We ran r2SCAN on HSE06 geometries on the O_i–Hf_In complex in cubic In2O3 (S = 1/2 center of charge 0 and roughly C1 symmetry, on the In site coordinated by 6 O at 2.19 Å on average) (remark: this charge is never the stable one) and found that its total net spin on hafnium atoms is -0.02 electrons, its total net spin on indium atoms is -0.01 electrons and its total net spin on oxygen atoms is 1.02 electrons. When Sc on Hf's site in HfO2 (Pca21) (charge 0, spin 1/2, about C1 symmetry) is calculated with DD-PBE0 on HSE06 geometries (remark: a lower, rearranged state exists; the electron may be partly the host's own), the total net spin on hafnium atoms is -0.03 electrons, the total net spin on oxygen atoms is 1.04 electrons and the total net spin on scandium atoms is -0.01 electrons. When a Rh_Hf center in ordered Hf0.5Zr0.5O2 (No. 7) (spin-1/2 center of approximate C1 symmetry in the -2 charge state, polar o-phase, Hf and Zr ordered on alternate (001) planes) is calculated with PBEsol on HSE06 geometries, the total net spin on hafnium atoms is 0.01 electrons, the total net spin on oxygen atoms is 0.22 electrons, the total net spin on rhodium atoms is 0.76 electrons and the total net spin on zirconium atoms is 0.01 electrons. When the Mg_Zr–Hf_Zr complex in m-ZrO2 (q = -1, S = 1/2, approximately C1 symmetry) is calculated with hybrid DFT (HSE06) (remark: this charge is never the stable one), the total net spin on hafnium atoms is -0.01 electrons, the total net spin on magnesium atoms is 0.00 electrons, the total net spin on oxygen atoms is 1.03 electrons and the total net spin on zirconium atoms is -0.02 electrons. We ran hybrid DFT (HSE06) on an Y_Hf center in HfSiO4 (No. 141) (q = 0, S = 1/2, approximately C1 symmetry) (remark: the defect's images may have set the spin's place) and found that its total net spin on hafnium atoms is -0.02 electrons, its total net spin on oxygen atoms is 1.03 electrons, its total net spin on silicon atoms is -0.01 electrons and its total net spin on yttrium atoms is 0.00 electrons.